Calculated properties

r²SCAN gives the Cᵢ–Cᵢ pair in 4H-SiC [#186] (global-minimum configuration found for each charge state) (remark: not checked against measurements) an ε(+/0) − Ev of 0.46 eV, a d(ET − EV)/dp, +1/0 level of 8 meV/GPa and a d(EC − ET)/dp, +1/0 level of -5 meV/GPa.

r2SCAN with HSE06 band edges + a polaron self-interaction correction predicts that Na_Zn in ordered Mg₀.₅Zn₀.₅O [#26] (alloy with an ordered atomic arrangement) (remark: the host's gap may be too narrow; this method missed its lab check) has an ε(0/-) − Ev of 1.19 eV and an Ec − ε(0/-) of 2.68 eV.

r2SCAN with HSE06 band edges gives Pt_Y in YAl₃N₄ [#8] (alloy with an ordered atomic arrangement) (remark: spin-orbit coupling matters here, and is left out; less sure for a partly filled d or f shell; a charge may not be stable; an unsure finite-size correction; the carriers may be the host's own; the host's gap may be too narrow) an ε(3+/2+) − Ev of 0.07 eV and an Ec − ε(3+/2+) of 3.64 eV.

G0W0 from r2SCAN + r2SCAN+rVV10 relaxation energies gives O_As in ordered AlSb₀.₇₅As₀.₂₅ [#215] (alloy with an ordered atomic arrangement) (remark: spin-orbit coupling matters here, and is left out; not converged with the cell's size; not checked against measurements) an ε(+/-) − Ev of 0.88 eV.